Crystal & Symmetry & Method & Bulk modulus B [GPa] \\
\hline
Si$_2$Tc$_2$Th & I4/mmm & DFT (r2SCAN) & 157 \\